Calculations on N6 Nb1 Ta3 Zr1 in No. 182 with r²SCAN yield an energy of formation of -1.4 eV per atom.
With r2SCAN0, we obtain for Ba2 K2 O6 Te1 in No. 15 an energy of formation of -2.1 eV per atom.
Calculations on Bi1 Hf4 S3 in No. 187 with r²SCAN yield an energy of formation of -1.2 eV per atom.
Calculations on Pm3Zn2 in P4/mmm with r²SCAN yield an energy of formation of -0.3 eV per atom.
With r2SCAN+U, we obtain for Cs5NiO4 in P21/c an energy of formation of -1.2 eV per atom.
With HSE, we obtain for Be2 Nb2 O7 in No. 15 an energy of formation of -2.6 eV per atom.
Experiment gives TaB2 (AlB2 type, P6/mmm) a formation enthalpy of -52 kcal/mol (298 K). With r²SCAN, we obtain for TaB₂ (tantalum diboride) in No. 141 an energy of formation of -0.7 eV per atom.
With r2SCAN+U+rVV10, we obtain for O5 Ta1 V1 in No. 85 an energy of formation of -2.7 eV per atom.
Calculations on Nb5 O12 V4 in No. 6 with r2SCAN+U yield an energy of formation of -2.4 eV per atom.
With r2SCAN+rVV10, we obtain for B2 Mg1 Si2 in No. 164 an energy of formation of 0.0 eV per atom.
With r2SCAN+U, we obtain for Ag1 Cu1 O4 Rh2 in No. 187 an energy of formation of -0.8 eV per atom.
Calculations on Be1 Hg1 Te2 in No. 122 with HSE06+D3 yield an energy of formation of -0.3 eV per atom.
With r2SCAN+rVV10, we obtain for Al5 C3 N1 in No. 194 an energy of formation of -0.5 eV per atom.
Calculations on Ag2 O2 Zn1 in No. 15 with r²SCAN yield an energy of formation of -0.6 eV per atom.
Calculations on C2 Hf3 N1 in No. 71 with r²SCAN yield an energy of formation of -1.4 eV per atom.
Calculations on Be3 Se4 Zn1 in No. 186 with r2SCAN+rVV10 yield an energy of formation of -0.9 eV per atom.
With r²SCAN, we obtain for In2 O11 Ta4 in No. 167 an energy of formation of -2.7 eV per atom.
Calculations on Nd1 Sc1 Te6 in No. 12 with r2SCAN+rVV10 yield an energy of formation of -1.0 eV per atom.
With rev-vdW-DF2, we obtain for Al2CS in R-3m an energy of formation of -0.7 eV per atom.
With r²SCAN, we obtain for F1 Mo3 O11 V1 in No. 7 an energy of formation of -2.2 eV per atom.
Calculations on Ag6 O12 Te1 in No. 148 with r²SCAN yield an energy of formation of -0.1 eV per atom.
With r2SCAN+rVV10, we obtain for (NO)(PF6) in Cc an energy of formation of -2.1 eV per atom.
With GGA-PBEsol, we obtain for Li4CuZnSi2 in P-4m2 an energy of formation of -0.3 eV per atom.
Calculations on Ca2Mg(CO3)3 in P-3c1 with r²SCAN yield an energy of formation of -2.4 eV per atom.